Relaxed structures from a DFT study of cleavage through a sheet of Co on Rh sites in the (111) plane of Rh (Fm-3m); 4.0 Co per nm² or 1 per 4 primitive cells of the plane, neutral cell, cut between atomic planes 2.19 Å apart

They can include metastable forms, forms that only their symmetry keeps from distorting, and reference structures, such as a clean host or a free molecule. Many lattices were held, and may come from another functional. Learned potentials proposed many of the starting structures, and made any amorphous part.

A slab (1 Co and 27 Rh atoms, net moment 6.5 μB), relaxed in r2SCAN with the first 4 atoms held:
28
Lattice="5.3743 0 0 2.6871 4.6543 0 0 0 25.7" pbc="T T F"
Rh 1.344 0.775 12.832
Rh 4.031 0.775 12.832
Rh 2.687 3.102 12.832
Rh 5.374 3.102 12.832
Rh 1.344 0.775 6.285
Rh 4.031 0.774 6.289
Rh 2.686 3.103 6.289
Rh 5.375 3.103 6.289
Rh 2.688 1.551 8.44
Rh 5.374 1.551 8.44
Rh 4.031 3.877 8.44
Rh 6.718 3.878 8.441
Rh 0 0 10.619
Rh 2.687 0 10.619
Rh 1.344 2.326 10.619
Rh 4.031 2.327 10.622
Rh 2.688 1.551 15.041
Rh 5.374 1.551 15.041
Rh 4.031 3.877 15.041
Rh 6.718 3.878 15.009
Rh 0.002 0 17.238
Rh 2.685 0 17.238
Rh 1.344 2.325 17.238
Rh 4.031 2.327 17.221
Co 1.344 0.775 19.312
Rh 4.031 0.779 19.379
Rh 2.691 3.1 19.379
Rh 5.371 3.1 19.379

A periodic cell of the crystal with a sheet of the guest (CoRh27, net moment 4.4 μB), relaxed in r2SCAN:
{"group": "R-3m", "cell": {"a": 5.374, "c": 46.033}, "sites": [["Co", "3a", 0, 0, 0], ["Rh", "6c", 0, 0, 0.1428], ["Rh", "6c", 0, 0, 0.286], ["Rh", "6c", 0, 0, 0.4287], ["Rh", "9e", 0, 0.5, 0], ["Rh", "18h", 0.0001, 0.5001, 0.1428], ["Rh", "18h", 0.0002, 0.5001, 0.5717], ["Rh", "18h", 0.0009, 0.5005, 0.7137]]}
